Relaxed structures from a DFT study of Cr on Mg's site in MgZnSe2 (P-4m2)

They can include metastable forms and reference structures, such as a clean host or a free molecule. Learned potentials proposed many of the starting structures, and made any amorphous part.

A periodic cell (CrMg11Se24Zn12, charge +4), relaxed in r2SCAN+rVV10 with forces of up to 0.10 eV/Å left:
48
Lattice="-4.0806 -8.1612 -5.8158 4.0806 -8.1612 5.8158 -8.1612 4.0806 5.8158" pbc="T T T"
Zn -6.315 -6.163 -2.803
Se -6.16 -4.107 -1.561
Se -2.085 -12.193 -1.518
Se -6.08 -8.195 -1.548
Se -2.06 -8.18 -1.516
Se -2.11 -4.149 -1.546
Mg -4.14 -12.169 0.006
Mg -4.148 -4.154 0.004
Cr -0.012 -0.004 -0.002
Mg -4.084 -8.187 0.056
Mg -8.117 -4.089 0.066
Se -0.022 -14.536 1.373
Se 0.011 -1.814 1.351
Se -8.118 -6.163 1.492
Se 0.015 -6.102 1.538
Se -4.114 -2.066 1.463
Se -8.147 -2.001 1.473
Se -4.083 -10.214 1.614
Se -0.013 -10.209 1.558
Se -4.074 -6.151 1.551
Zn -6.127 -9.941 2.835
Zn -6.087 -6.09 2.915
Zn -2.038 -6.116 2.895
Zn -6.129 -2.079 2.881
Zn -2.237 -2.032 2.942
Zn -2.031 -10.183 2.962
Zn -9.994 -6.083 2.966
Zn -10.011 -2.107 2.965
Se -2.01 -4.053 4.219
Se -1.941 -8.132 4.276
Se -6.133 -4.07 4.277
Se -6.114 -0.048 4.31
Se -6.103 -8.107 4.361
Se -6.389 -12.229 4.476
Se 2.295 -8.172 4.451
Mg -4.063 -4.062 5.733
Mg -8.197 -0.058 5.733
Mg -8.181 -8.111 5.776
Mg -3.988 -8.113 5.782
Mg -8.136 -4.081 5.826
Mg -4.052 -0.041 5.8
Mg -0.018 -8.131 5.898
Se -4.075 -6.065 7.337
Se -0.053 -6.055 7.353
Se -4.051 -2.08 7.359
Zn -6.11 -6.352 8.581
Zn -2.087 -6.343 8.643
Zn -6.094 -1.804 8.583

A periodic cell (CrMg11Se24Zn12, charge +4, atomic moments summing to 3.2 μB), relaxed in r2SCAN+rVV10:
48
Lattice="-4.0806 -8.1612 -5.8158 4.0806 -8.1612 5.8158 -8.1612 4.0806 5.8158" pbc="T T T"
Zn -6.182 -6.165 -2.904
Se -6.176 -4.124 -1.563
Se -2.099 -4.146 -1.563
Se -2.063 -12.194 -1.537
Se -6.103 -8.179 -1.541
Se -2.031 -8.173 -1.518
Mg -4.101 -12.201 -0.002
Mg -4.072 -8.195 0.022
Mg 0.023 -8.168 0.038
Mg -8.187 -4.09 0.006
Mg -4.136 -4.128 -0.032
Cr -0.017 -0.005 0.001
Se -0.01 -14.422 1.429
Se 0.001 -1.914 1.419
Se -8.142 -6.128 1.512
Se -4.097 -2.069 1.502
Se -8.141 -2.036 1.499
Se -4.105 -10.214 1.624
Se 0.011 -10.222 1.577
Se -4.069 -6.142 1.564
Se 0.04 -6.107 1.557
Zn -2.022 -10.199 2.932
Zn -6.176 -10.102 2.919
Zn -10.125 -6.087 2.914
Zn -6.128 -6.112 2.902
Zn -2.02 -6.125 2.889
Zn -10.117 -2.103 2.904
Zn -6.115 -2.046 2.887
Zn -2.106 -2.012 2.875
Se -2.015 -4.046 4.228
Se -1.946 -8.15 4.288
Se -6.09 -8.123 4.317
Se -6.129 -4.075 4.268
Se -6.133 -0.022 4.276
Se -6.296 -12.233 4.37
Se 2.19 -8.159 4.372
Mg -8.164 -8.131 5.781
Mg -4.009 -8.14 5.785
Mg -4.062 -4.052 5.774
Mg -8.195 -0.035 5.758
Mg -4.082 -0.004 5.795
Mg 0.035 -8.135 5.872
Se -4.089 -6.098 7.326
Se -4.074 -2.035 7.343
Se -0.053 -6.071 7.386
Zn -6.083 -6.216 8.697
Zn -2.101 -6.182 8.716
Zn -6.086 -1.95 8.706

A periodic cell (CrMg11Se24Zn12, charge +2, atomic moments summing to 1.9 μB), relaxed in r2SCAN+rVV10:
48
Lattice="-4.0806 -8.1612 -5.8158 4.0806 -8.1612 5.8158 -8.1612 4.0806 5.8158" pbc="T T T"
Zn -6.212 -6.163 -2.88
Se -6.156 -4.114 -1.559
Se -2.089 -4.134 -1.554
Se -2.071 -12.201 -1.534
Se -6.105 -8.179 -1.536
Se -2.05 -8.173 -1.508
Mg -4.113 -12.199 0.005
Mg -4.091 -8.183 0.039
Mg -8.156 -4.097 0.031
Mg -4.128 -4.124 -0.006
Se -0.018 -14.418 1.423
Se -0.007 -1.907 1.413
Se -8.139 -6.143 1.513
Se -4.071 -6.136 1.534
Se -4.101 -2.058 1.485
Se -8.149 -2.033 1.494
Se -4.096 -10.215 1.59
Se 0.005 -10.211 1.562
Se 0.035 -6.106 1.55
Zn -2.038 -10.195 2.939
Zn -6.148 -10.083 2.899
Zn -10.113 -6.081 2.914
Zn -6.099 -6.105 2.912
Zn -2.033 -6.115 2.894
Zn -10.118 -2.102 2.91
Zn -6.122 -2.064 2.895
Zn -2.135 -2.017 2.901
Se -2.015 -4.051 4.235
Se -6.097 -8.128 4.323
Se -1.968 -8.143 4.281
Se -6.124 -4.077 4.284
Se -6.118 -0.027 4.291
Se -6.279 -12.232 4.383
Se 2.183 -8.163 4.376
Cr 4.074 -8.162 5.812
Mg -8.163 -8.127 5.774
Mg -4.02 -8.147 5.798
Mg -8.141 -4.081 5.827
Mg -4.062 -4.065 5.764
Mg -8.181 -0.036 5.755
Mg -4.072 -0.014 5.805
Mg 0.003 -8.137 5.875
Se -4.073 -6.096 7.324
Se -4.062 -2.052 7.338
Se -0.048 -6.075 7.36
Zn -6.087 -6.222 8.672
Zn -2.089 -6.205 8.716
Zn -6.073 -1.948 8.684

A periodic cell (CrMg11Se24Zn12, atomic moments summing to 3.3 μB), relaxed in r2SCAN+rVV10:
48
Lattice="-4.0806 -8.1612 -5.8158 4.0806 -8.1612 5.8158 -8.1612 4.0806 5.8158" pbc="T T T"
Zn -6.164 -6.104 -2.864
Zn -2.061 -6.131 -2.897
Se -2.03 -12.237 -1.512
Se -6.122 -8.157 -1.509
Se -2.038 -8.153 -1.491
Se -6.158 -4.063 -1.501
Se -2.062 -4.056 -1.543
Mg 0.004 -12.282 0.022
Mg -4.079 -12.235 -0.001
Mg -4.088 -8.176 0.025
Mg -8.221 -4.098 0.005
Mg -4.095 -4.08 0
Se -0.002 -10.208 1.526
Se -8.144 -6.134 1.532
Se -4.079 -6.123 1.53
Se -0.012 -6.076 1.489
Se -8.182 -2.052 1.524
Se -4.054 -2.031 1.513
Se 0.084 -1.983 1.539
Se -0.063 -14.33 1.565
Se -4.097 -10.218 1.552
Zn -6.152 -10.252 2.926
Zn -2.041 -10.201 2.909
Zn -6.112 -6.147 2.917
Zn -2.031 -6.115 2.895
Zn -6.115 -2.06 2.885
Zn -2 -2.007 2.891
Zn -10.143 -6.111 2.955
Se 2.075 -8.092 4.239
Se -6.176 -12.333 4.272
Se -6.123 -8.199 4.297
Se -2.01 -8.153 4.279
Se -6.115 -4.093 4.279
Se -2.015 -4.062 4.26
Se -6.122 -0.023 4.268
Mg -4.062 -8.184 5.796
Mg 0.047 -8.153 5.793
Cr 4.059 -8.156 5.817
Mg -8.144 -4.073 5.824
Mg -4.06 -4.075 5.784
Mg -4.091 -0.002 5.809
Mg -8.165 0.059 5.786
Se -4.084 -6.128 7.296
Se 0.004 -6.122 7.325
Se -4.082 -2.044 7.322
Zn -2.044 -6.174 8.669
Zn -6.105 -6.09 8.703
Zn -6.138 -1.984 8.67

A periodic cell (CrMg11Se24Zn12, charge -2, atomic moments summing to 2.1 μB), relaxed in r2SCAN+rVV10 with forces of up to 0.10 eV/Å left:
48
Lattice="-4.0806 -8.1612 -5.8158 4.0806 -8.1612 5.8158 -8.1612 4.0806 5.8158" pbc="T T T"
Zn -6.075 -6.137 -2.957
Zn -2.108 -6.142 -2.957
Zn -2.024 -10.202 -2.852
Se -2.077 -4.086 -1.569
Se -2.013 -12.271 -1.507
Se -6.127 -8.135 -1.481
Se -2.013 -8.141 -1.498
Se -6.113 -4.097 -1.532
Mg -4.055 -12.254 0.004
Mg -8.177 -8.145 0.013
Mg -4.062 -8.15 0
Mg 0.016 -8.142 0.026
Mg -8.197 -4.071 -0.035
Mg -4.076 -4.072 -0.004
Cr -0.115 -0.26 -0.047
Se -0.01 -14.459 1.421
Se -0.03 -6.013 1.422
Se -4.046 -10.197 1.505
Se 0.019 -10.237 1.484
Se -8.175 -6.097 1.524
Se -4.08 -6.111 1.527
Se -8.169 -2.042 1.516
Se -4.06 -2.039 1.532
Se 0.002 -2.025 1.681
Zn 1.991 -6.104 2.838
Zn -6.093 -10.229 2.906
Zn -2.003 -10.215 2.895
Zn -6.127 -6.118 2.902
Zn -2.01 -6.122 2.886
Zn -6.119 -2.03 2.903
Zn -2.041 -2.039 2.985
Se 2.003 -8.109 4.229
Se -6.171 -12.22 4.313
Se -6.106 -8.164 4.286
Se -2.019 -8.165 4.288
Se -6.113 -4.074 4.299
Se -2.043 -4.113 4.335
Se -6.113 0.02 4.282
Mg -8.138 -8.259 5.83
Mg -4.065 -8.163 5.808
Mg 0.039 -8.161 5.813
Mg -4.084 -4.08 5.841
Mg -8.189 0.225 5.752
Se -4.07 -6.13 7.336
Se 0.007 -6.126 7.337
Se -4.073 -2.025 7.333
Zn -6.1 -6.086 8.741
Zn -2.042 -6.061 8.755

A periodic cell (CrMg11Se24Zn12, charge -2, atomic moments summing to 3.3 μB), relaxed in r2SCAN+rVV10:
48
Lattice="-4.0806 -8.1612 -5.8158 4.0806 -8.1612 5.8158 -8.1612 4.0806 5.8158" pbc="T T T"
Zn -2.067 -10.214 -2.896
Zn -6.079 -6.1 -2.893
Zn -2.069 -6.096 -2.901
Se -2.033 -12.275 -1.531
Se -6.123 -8.154 -1.503
Se -2.033 -8.154 -1.519
Se -6.133 -4.063 -1.487
Se -2.049 -4.044 -1.52
Mg -4.06 -12.257 0.001
Mg -4.072 -8.163 -0.005
Mg -8.22 -4.079 -0.009
Mg -4.079 -4.069 0.009
Mg -0.007 -4.008 -0.002
Se 0.004 -14.284 1.55
Se -4.068 -10.204 1.509
Se -0.014 -10.222 1.482
Se -8.173 -6.117 1.527
Se -4.076 -6.122 1.522
Se -0.022 -6.098 1.474
Se -8.171 -2.042 1.527
Se -4.066 -2.034 1.534
Se 0.004 -2.024 1.547
Zn -6.121 -10.248 2.901
Zn -2.028 -10.21 2.904
Zn -6.125 -6.134 2.904
Zn -2.025 -6.131 2.908
Zn -6.121 -2.038 2.902
Zn -2.001 -2.039 2.916
Se 2.021 -8.157 4.232
Se -6.143 -12.251 4.278
Se -6.116 -8.182 4.282
Se -2.019 -8.17 4.299
Se -6.115 -4.086 4.292
Se -2.031 -4.095 4.307
Se -6.126 0.007 4.284
Mg -8.158 -8.225 5.815
Mg -4.074 -8.176 5.803
Mg 0.061 -8.164 5.804
Cr 4.029 -8.151 5.802
Mg -8.16 -4.081 5.812
Mg -4.075 -4.09 5.818
Mg -4.091 0.011 5.811
Se -4.075 -6.137 7.319
Se 0.034 -6.13 7.337
Se -4.082 -2.036 7.312
Zn -6.136 -6.091 8.697
Zn -2.022 -6.096 8.714
Zn -6.143 -2.064 8.686

A periodic cell (CrMg11Se24Zn12, charge -1, atomic moments summing to 3.8 μB), relaxed in r2SCAN+rVV10:
48
Lattice="-4.0806 -8.1612 -5.8158 4.0806 -8.1612 5.8158 -8.1612 4.0806 5.8158" pbc="T T T"
Zn -2.059 -10.211 -2.894
Zn -6.084 -6.108 -2.914
Zn -2.069 -6.101 -2.908
Se -2.026 -12.266 -1.527
Se -6.128 -8.158 -1.516
Se -2.031 -8.153 -1.522
Se -6.131 -4.068 -1.508
Se -2.048 -4.052 -1.526
Mg -4.061 -12.254 -0.001
Mg -4.077 -8.158 -0.01
Mg -0.001 -8.162 0
Mg -8.17 -8.147 -0.001
Mg -8.212 -4.076 -0.016
Mg -4.081 -4.065 0.002
Mg -0.009 -4.012 -0.001
Se 0.006 -14.304 1.544
Se -4.066 -10.199 1.511
Se -0.012 -10.225 1.487
Se -8.166 -6.111 1.533
Se -4.077 -6.117 1.525
Se -0.014 -6.099 1.488
Se -8.168 -2.04 1.528
Se -4.072 -2.034 1.539
Se 0.005 -2.04 1.565
Zn -6.114 -10.235 2.904
Zn -2.026 -10.208 2.901
Zn 2.025 -10.179 2.889
Zn -6.123 -6.125 2.906
Zn -2.025 -6.127 2.903
Zn 2.024 -6.137 2.887
Zn -6.125 -2.033 2.903
Zn -2.009 -2.049 2.914
Se 2.018 -8.159 4.227
Se -6.139 -12.241 4.271
Se -6.114 -8.171 4.278
Se -2.023 -8.167 4.288
Se -6.117 -4.08 4.289
Se -2.039 -4.099 4.306
Se -6.126 0.008 4.283
Mg -8.153 -8.23 5.821
Mg -4.072 -8.169 5.805
Mg 0.054 -8.164 5.801
Cr 4.029 -8.191 5.797
Mg -4.079 -4.086 5.826
Se -4.076 -6.134 7.33
Se 0.022 -6.13 7.337
Se -4.08 -2.031 7.325
Zn -2.024 -6.091 8.723

A periodic cell (CrMg11Se24Zn12, charge +1, atomic moments summing to 2.6 μB), relaxed in r2SCAN+rVV10 with forces of up to 0.12 eV/Å left:
48
Lattice="-4.0806 -8.1612 -5.8158 4.0806 -8.1612 5.8158 -8.1612 4.0806 5.8158" pbc="T T T"
Zn -6.168 -6.144 -2.862
Se -2.04 -12.236 -1.523
Se -6.126 -8.162 -1.496
Se -2.035 -8.161 -1.469
Se -6.175 -4.095 -1.522
Se -2.076 -4.089 -1.523
Mg -4.085 -12.227 0.001
Mg -4.091 -8.173 0.043
Mg -8.232 -4.087 0.01
Mg -4.126 -4.097 0.007
Mg -0.015 -4.032 -0.021
Se 0.01 -14.403 1.547
Se 0.005 -10.24 1.527
Se -8.17 -6.121 1.529
Se -4.078 -6.124 1.542
Se 0.022 -6.083 1.521
Se -8.172 -2.037 1.511
Se -4.08 -2.037 1.51
Se 0.015 -1.911 1.522
Se -4.084 -10.221 1.565
Zn -6.148 -10.156 2.883
Zn -2.027 -10.214 2.918
Zn -6.121 -6.118 2.911
Zn -2.025 -6.119 2.894
Zn -6.127 -2.047 2.89
Zn -2.083 -2.007 2.927
Zn -10.151 -6.086 2.958
Zn -10.148 -2.07 2.957
Se 2.159 -8.175 4.239
Se -6.268 -12.252 4.291
Se -6.108 -8.163 4.295
Se -1.96 -8.162 4.271
Se -6.128 -4.075 4.275
Se -2.011 -4.064 4.253
Se -6.142 0.002 4.272
Mg -8.147 -8.21 5.809
Mg -4.028 -8.179 5.771
Mg 0.068 -8.154 5.82
Cr 4.044 -8.15 5.81
Mg -8.133 -4.082 5.841
Mg -4.067 -4.07 5.762
Mg -4.109 0.017 5.804
Se -4.077 -6.126 7.274
Se -0.005 -6.109 7.345
Se -4.07 -2.036 7.301
Zn -6.09 -6.195 8.655
Zn -2.08 -6.167 8.673
Zn -6.085 -1.981 8.67

A periodic cell (CrMg11Se24Zn12, charge +3, atomic moments summing to 1.2 μB), relaxed in r2SCAN+rVV10 with forces of up to 0.13 eV/Å left:
48
Lattice="-4.0806 -8.1612 -5.8158 4.0806 -8.1612 5.8158 -8.1612 4.0806 5.8158" pbc="T T T"
Zn -6.215 -6.174 -2.884
Se -6.153 -4.117 -1.571
Se -2.082 -4.141 -1.563
Se -2.063 -12.195 -1.538
Se -6.107 -8.184 -1.538
Se -2.028 -8.168 -1.507
Mg -4.104 -12.19 -0.012
Mg -4.077 -8.185 0.008
Mg -8.148 -4.094 0.029
Mg -4.119 -4.13 -0.033
Se -0.014 -14.419 1.404
Se 0.015 -1.912 1.396
Se -8.131 -6.147 1.507
Se 0.042 -6.102 1.538
Se -4.096 -2.066 1.49
Se -8.146 -2.023 1.485
Se -4.093 -10.208 1.614
Se 0.026 -10.215 1.557
Se -4.063 -6.144 1.552
Zn -2.01 -10.196 2.924
Zn -6.158 -10.079 2.894
Zn -10.09 -6.074 2.928
Zn -6.101 -6.097 2.9
Zn -2.008 -6.112 2.884
Zn -10.109 -2.103 2.909
Zn -6.124 -2.065 2.88
Zn -2.119 -2.015 2.881
Se -2.011 -4.046 4.224
Se -6.095 -8.125 4.322
Se -1.948 -8.144 4.276
Se -6.12 -4.074 4.28
Se -6.117 -0.031 4.284
Se -6.278 -12.247 4.401
Se 2.193 -8.159 4.383
Cr 4.067 -8.164 5.808
Mg -8.169 -8.13 5.779
Mg -4.002 -8.137 5.783
Mg -8.135 -4.082 5.836
Mg -4.056 -4.056 5.759
Mg -8.185 -0.031 5.751
Mg -4.067 -0.022 5.797
Mg 0.029 -8.137 5.863
Se -4.075 -6.093 7.305
Se -4.06 -2.047 7.333
Se -0.049 -6.067 7.365
Zn -6.077 -6.242 8.66
Zn -2.1 -6.239 8.68
Zn -6.077 -1.914 8.661

A periodic cell (CrMg11Se24Zn12, charge +3, atomic moments summing to 2.6 μB), relaxed in r2SCAN+rVV10:
48
Lattice="-4.0806 -8.1612 -5.8158 4.0806 -8.1612 5.8158 -8.1612 4.0806 5.8158" pbc="T T T"
Zn -6.194 -6.162 -2.898
Se -6.158 -4.118 -1.555
Se -2.082 -4.138 -1.557
Se -2.065 -12.198 -1.532
Se -6.099 -8.178 -1.534
Se -2.039 -8.172 -1.513
Mg -4.1 -12.191 -0.002
Mg -4.073 -8.185 0.017
Mg 0.015 -8.161 0.021
Mg -8.171 -4.096 0.016
Mg -4.117 -4.127 -0.031
Se -0.014 -14.418 1.425
Se -0.002 -1.908 1.415
Se -8.141 -6.143 1.508
Se -4.103 -2.067 1.502
Se -8.152 -2.038 1.493
Se -4.102 -10.203 1.622
Se 0.01 -10.209 1.566
Se -4.069 -6.136 1.562
Se 0.038 -6.105 1.556
Zn -2.023 -10.196 2.927
Zn -6.172 -10.101 2.91
Zn -10.113 -6.083 2.921
Zn -6.115 -6.115 2.901
Zn -2.015 -6.117 2.889
Zn -10.121 -2.102 2.913
Zn -6.133 -2.063 2.886
Zn -2.113 -2.013 2.879
Se -2.014 -4.043 4.243
Se -6.101 -8.126 4.322
Se -1.963 -8.147 4.296
Se -6.13 -4.082 4.277
Se -6.122 -0.03 4.282
Se -6.286 -12.236 4.378
Se 2.187 -8.162 4.373
Cr 4.063 -8.161 5.818
Mg -8.169 -8.125 5.784
Mg -4.025 -8.143 5.796
Mg -4.069 -4.065 5.76
Mg -8.184 -0.038 5.759
Mg -4.076 -0.017 5.791
Mg 0.025 -8.132 5.87
Se -4.083 -6.094 7.326
Se -4.07 -2.048 7.338
Se -0.049 -6.068 7.381
Zn -6.094 -6.225 8.682
Zn -2.105 -6.196 8.713
Zn -6.079 -1.944 8.696

A periodic cell (CrMg23Se48Zn24, charge +2, atomic moments summing to 1.9 μB), relaxed in r2SCAN+rVV10:
96
Lattice="0 8.1612 11.6317 8.1612 -12.2419 0 8.1612 12.2419 0" pbc="T T T"
Mg 8.151 -4.096 0.003
Mg 4.079 0.003 0.033
Mg 8.156 0.008 0.005
Mg 12.233 0.008 0.036
Cr 16.309 0.002 0.013
Mg 4.099 4.099 0.004
Mg 8.156 4.107 0.011
Mg 12.217 4.103 0.001
Se 8.155 10.354 1.448
Se 8.158 -10.353 1.454
Se 8.158 -6.162 1.519
Se 4.093 -2.047 1.511
Se 8.158 -2.046 1.516
Se 12.22 -2.045 1.511
Se 4.092 2.048 1.519
Se 8.156 2.059 1.53
Se 12.221 2.054 1.521
Se 4.078 6.125 1.532
Se 12.239 6.125 1.535
Se 8.155 6.175 1.528
Zn 6.119 -6.121 2.894
Zn 10.199 -6.122 2.893
Zn 6.141 -2.037 2.914
Zn 10.174 -2.037 2.917
Zn 2.129 2.002 2.938
Zn 6.136 2.048 2.929
Zn 14.187 2.006 2.939
Zn 10.175 2.052 2.93
Zn 6.114 6.126 2.903
Zn 10.199 6.127 2.9
Zn 6.022 10.229 2.93
Zn 10.29 10.232 2.929
Se 6.112 -4.086 4.278
Se 10.203 -4.088 4.278
Se 2.033 -0.009 4.311
Se 6.109 -0.003 4.292
Se 10.203 -0.001 4.292
Se 14.276 -0.007 4.31
Se 2.016 4.058 4.254
Se 6.105 4.1 4.294
Se 10.201 4.101 4.294
Se 14.295 4.06 4.257
Se 6.13 8.189 4.267
Se 10.177 8.192 4.261
Mg 8.157 -4.076 5.784
Mg 4.101 -0.006 5.847
Mg 8.156 0.023 5.801
Mg 12.21 -0.009 5.846
Mg 4.058 4.086 5.813
Mg 8.152 4.093 5.817
Mg 12.247 4.084 5.811
Mg 4.073 8.171 5.806
Mg 8.154 8.176 5.822
Mg 12.237 8.174 5.798
Mg 8.156 16.296 5.8
Mg 8.152 12.238 5.85
Se 8.154 -6.116 7.323
Se 8.162 -2.045 7.333
Se 4.071 2.049 7.341
Se 8.155 2.043 7.336
Se 12.239 2.047 7.34
Se 8.157 6.135 7.343
Se 8.156 14.29 7.347
Se 4.049 6.143 7.364
Se 12.257 6.146 7.358
Se 4.059 10.178 7.386
Se 8.159 10.199 7.362
Se 12.255 10.178 7.383
Zn 6.151 -1.948 8.694
Zn 10.17 -1.94 8.704
Zn 6.118 2.064 8.704
Zn 10.192 2.069 8.703
Zn 2.004 6.04 8.697
Zn 14.301 6.027 8.686
Zn 6.12 6.121 8.726
Zn 10.191 6.125 8.731
Zn 6.124 10.202 8.749
Zn 6.111 14.261 8.711
Zn 10.198 14.266 8.713
Zn 10.193 10.205 8.751
Se 6.105 0.017 10.113
Se 10.21 0.024 10.117
Se 2.045 4.073 10.114
Se 6.121 4.083 10.098
Se 10.184 4.085 10.099
Se 14.258 4.07 10.111
Se 6.088 8.157 10.115
Se 10.226 8.16 10.117
Se 6.124 12.246 10.109
Se 10.19 12.25 10.11
Se 1.866 8.163 10.198
Se 14.441 8.163 10.189
Mg 8.156 0.002 11.592
Mg 4.097 4.064 11.627
Mg 12.206 4.067 11.628
Mg 8.151 16.325 11.586

A periodic cell (CrMg23Se48Zn24, atomic moments summing to 3.3 μB), relaxed in r2SCAN+rVV10:
96
Lattice="0 8.1612 11.6317 8.1612 -12.2419 0 8.1612 12.2419 0" pbc="T T T"
Mg 8.138 -8.215 0.011
Mg 8.162 -4.092 0.004
Cr 16.308 0.006 0.005
Mg 4.068 4.073 -0.001
Se 8.088 -10.266 1.55
Se 8.159 -6.15 1.519
Se 4.095 -2.043 1.531
Se 8.178 -2.04 1.519
Se 12.283 -2.021 1.507
Se 4.045 2.026 1.519
Se 12.231 2.046 1.524
Se 8.152 2.055 1.514
Se 4.078 6.124 1.514
Se 12.243 6.121 1.519
Se 8.162 6.163 1.509
Se 8.236 10.28 1.54
Zn 6.119 -6.119 2.901
Zn 10.201 -6.118 2.898
Zn 6.138 -2.031 2.9
Zn 10.229 -2.027 2.882
Zn 2.004 2.019 2.904
Zn 6.106 2.044 2.883
Zn 10.193 2.044 2.896
Zn 14.236 2.046 2.942
Zn 6.123 6.136 2.888
Zn 10.201 6.129 2.893
Zn 6.163 10.237 2.893
Zn 10.249 10.198 2.941
Se 6.124 -4.073 4.279
Se 10.211 -4.069 4.269
Se 2.038 -0.003 4.304
Se 6.122 0.011 4.28
Se 10.208 0.005 4.278
Se 14.27 0.003 4.315
Se 2.031 4.073 4.271
Se 6.125 4.088 4.265
Se 10.192 4.087 4.277
Se 14.26 4.092 4.297
Se 6.136 8.181 4.267
Se 10.205 8.151 4.3
Mg 8.169 -4.075 5.797
Mg 4.086 0.017 5.813
Mg 8.168 0.013 5.803
Mg 12.225 -0.014 5.837
Mg 4.084 4.075 5.793
Mg 8.154 4.087 5.814
Mg 12.221 4.09 5.827
Mg 16.313 4.072 5.803
Mg 4.091 8.169 5.799
Mg 8.159 8.166 5.819
Mg 12.248 8.164 5.816
Mg 8.155 12.235 5.832
Se 8.169 -6.124 7.318
Se 8.156 -2.031 7.32
Se 4.086 2.049 7.344
Se 8.163 2.044 7.343
Se 4.099 6.117 7.312
Se 8.158 6.126 7.349
Se 12.225 10.217 7.327
Se 8.158 14.285 7.345
Se 12.236 2.04 7.351
Se 12.243 6.134 7.355
Se 4.058 10.183 7.365
Se 8.147 10.195 7.36
Zn 10.167 -2.089 8.741
Zn 6.109 -1.997 8.682
Zn 10.196 2.02 8.739
Zn 6.125 2.052 8.726
Zn 2.053 6.086 8.678
Zn 6.116 6.124 8.728
Zn 10.199 6.121 8.732
Zn 14.303 6.162 8.714
Zn 6.104 10.198 8.742
Zn 10.197 10.194 8.729
Zn 6.119 14.299 8.733
Zn 10.202 14.272 8.72
Se 6.114 0.011 10.095
Se 10.181 -0.035 10.115
Se 2.046 4.074 10.088
Se 6.121 4.087 10.111
Se 10.201 4.072 10.108
Se 14.298 4.118 10.104
Se 1.977 8.087 10.096
Se 6.095 8.158 10.119
Se 10.211 8.159 10.115
Se 14.33 8.231 10.08
Se 10.201 12.236 10.103
Se 6.112 12.252 10.108
Mg 4.076 4.082 11.629
Mg 12.249 4.091 11.626
Mg 4.025 8.143 11.624
Mg 8.155 8.167 11.626
Mg 12.284 8.183 11.612
Mg 12.241 12.241 11.627
Mg 8.157 12.266 11.629
Mg 8.179 16.388 11.627

A periodic cell (CrMg23Se48Zn24, charge -1, atomic moments summing to 3.8 μB), relaxed in r2SCAN+rVV10:
96
Lattice="0 8.1612 11.6317 8.1612 -12.2419 0 8.1612 12.2419 0" pbc="T T T"
Mg 8.157 -8.219 0.006
Mg 4.063 -4.07 0.003
Mg 8.159 -4.09 0.003
Mg 12.254 -4.071 0.001
Mg 8.156 8.225 0.01
Se 8.16 -10.21 1.542
Se 8.16 -6.134 1.515
Se 4.07 -2.038 1.535
Se 8.159 -2.04 1.52
Se 12.25 -2.039 1.536
Se 4.074 2.039 1.528
Se 8.159 2.037 1.513
Se 12.247 2.039 1.528
Se 4.079 6.119 1.52
Se 8.158 6.129 1.509
Se 12.242 6.119 1.519
Se 8.16 10.215 1.555
Zn 6.123 -6.121 2.904
Zn 10.197 -6.123 2.904
Zn 6.114 -2.037 2.897
Zn 10.206 -2.038 2.897
Zn 6.116 2.038 2.891
Zn 10.204 2.038 2.889
Zn 2.004 2.052 2.896
Zn 14.317 2.053 2.899
Zn 6.125 6.119 2.901
Zn 10.195 6.122 2.896
Zn 6.154 10.195 2.919
Zn 10.168 10.196 2.915
Se 6.121 -4.076 4.284
Se 10.197 -4.078 4.284
Se 2.04 0.008 4.293
Se 6.123 0.005 4.285
Se 10.196 0.004 4.284
Se 14.277 0.008 4.297
Se 2.048 4.093 4.301
Se 6.126 4.073 4.284
Se 10.188 4.075 4.279
Se 14.273 4.095 4.302
Se 6.113 8.138 4.306
Se 10.203 8.141 4.302
Mg 8.16 -8.156 5.817
Mg 8.159 -4.083 5.818
Mg 4.072 0.007 5.806
Mg 8.159 0 5.814
Mg 12.244 -0.001 5.809
Mg 4.087 4.085 5.815
Mg 8.158 4.087 5.817
Mg 12.228 4.077 5.808
Mg 4.074 8.153 5.82
Mg 8.158 8.153 5.819
Mg 12.241 8.154 5.817
Mg 8.159 12.236 5.811
Se 8.163 -6.123 7.334
Se 8.161 -2.034 7.325
Se 4.086 2.043 7.341
Se 8.16 2.046 7.339
Se 12.235 2.038 7.34
Se 4.091 6.114 7.338
Se 12.221 6.109 7.329
Se 4.087 10.204 7.326
Se 8.158 10.194 7.348
Se 12.227 10.209 7.319
Se 8.162 14.277 7.343
Se 8.157 6.118 7.356
Zn 6.113 -2.072 8.712
Zn 10.203 -2.074 8.724
Zn 6.122 2.037 8.733
Zn 10.199 2.034 8.731
Zn 6.113 6.126 8.736
Zn 10.203 6.125 8.733
Zn 14.274 6.15 8.716
Zn 2.043 6.157 8.734
Zn 6.112 10.188 8.725
Zn 10.205 10.189 8.725
Zn 6.119 14.283 8.726
Zn 10.203 14.285 8.73
Se 6.123 -0.008 10.091
Se 10.195 -0.007 10.096
Se 2.034 4.084 10.1
Se 6.116 4.081 10.115
Se 10.201 4.079 10.113
Se 14.283 4.084 10.094
Se 2.027 8.165 10.084
Se 6.101 8.16 10.124
Se 10.209 8.159 10.121
Se 14.287 8.162 10.072
Se 6.114 12.235 10.105
Se 10.205 12.236 10.106
Mg 4.015 8.16 11.624
Mg 8.155 8.158 11.621
Mg 12.299 8.159 11.622
Cr 16.313 8.16 11.627
Mg 4.065 12.233 11.629
Mg 8.158 12.247 11.626
Mg 12.254 12.232 11.628
